## intermetallic NbW in Cmmm, under an applied pressure of 3 GPa
SCAN results
V/N: 16.3 Å³ per atom

## CdAl2CSi in P3m1, under an applied pressure of 3 GPa
LDA results
V/N: 16.1 Å³ per atom